DFT results

Within DFT-r2SCAN, MoTa on amorphous ZrO2 (remark: a learned potential made the glass; this method failed a lab check: effective work function on HfO₂) is found to have a gate electrode EWF of 3.946 eV.
cubic CdS(111)B on an AlAs(111)A substrate, coincidence cell 3 was studied in r²SCAN+rVV10, where its interfacial separation energy per unit area equals 2.19 J/m2, its minimum atom–atom separation across the interface equals 2.29 Å and its dipole at the interface equals 0.46 eV.
crystalline PtW/a-ZrO₂, with 2 O/nm² at the interface was studied in DFT-r2SCAN (remark: a learned potential made the glass; this method failed its lab check), where its gate electrode EWF equals 4.572 eV.
Within DFT-r2SCAN, the Ge(111)/La interface is found to have an interfacial energy of -2.80 J/m2.
Si covered by a-Si₀.₇Ca₀.₃O₁.₇ was studied in r²SCAN with hybrid band edges (remark: a learned potential made the glass; this method failed its lab check), where its conduction-band offset ΔE_c (Si₀.₇Ca₀.₃O₁.₇ relative to Si) equals 2.419 eV and its valence-band offset ΔE_v (hole barrier) equals 4.687 eV.
Within HSE06 + SOC, ZnS0.5Te0.5/MgS0.9375Te0.0625 on ZnSe(001) is found to have an E_c(MgS₀.₉₃₇₅Te₀.₀₆₂₅) - E_c(ZnS₀.₅Te₀.₅) of 0.107 eV, an E_v(ZnS₀.₅Te₀.₅) - E_v(MgS₀.₉₃₇₅Te₀.₀₆₂₅) of 1.374 eV, a calculated energy gap of ZnS₀.₅Te₀.₅ of 2.149 eV and a calculated energy gap of MgS₀.₉₃₇₅Te₀.₀₆₂₅ of 3.630 eV.
the AlN(0001̄)/TiPt₃ interface was studied in r²SCAN with HSE06 band edges (remark: this method failed its lab check), where its Φ_Bn equals 2.59 eV and its Φ_Bp equals 3.01 eV.
ZrSi₂(001) on a ZrCl₂(0001) substrate was studied in r²SCAN+rVV10, where its closest atomic contact across the interface equals 3.29 Å and its interfacial dipole energy equals 0.49 eV.
Within r²SCAN+rVV10, Os(0001)/B-terminated W₂B(001) (CuAl2 type) is found to have an interfacial cleavage energy of 4.92 J/m2, an effective work of adhesion min(W_sep, 2γ_metal) of 4.92 J/m2, a contact angle of 69 degrees and a film–substrate separation of 1.60 Å.
As measured, Ru on TiO2 (rutile) has a Schottky barrier for electrons of 0.1 eV (n-type, in air). Ru(0001)/TiO₂(001) (anatase structure) was studied in r²SCAN+rVV10 with HSE06 band edges, where its Φ_Bn equals 0.42 eV.
Within DFT-r2SCAN, Sb_Si at the Sc₃Si₅(112̄0)/Si(001) interface (1.12×10¹⁴ per cm²) (remark: the Fermi level reaches a band edge; an idealized interface; this method failed its lab check) is found to have a barrier height for electrons (Φ_B,n) of 0.03 eV and a Schottky barrier height to p-type material, φ_Bp of 0.74 eV.
Within dielectric-dependent PBE0, amorphous SrO on monolayer MoSe2 (remark: a learned potential made the glass; this method failed its lab check) is found to have a calculated dielectric film band gap (E_g) of 4.125 eV.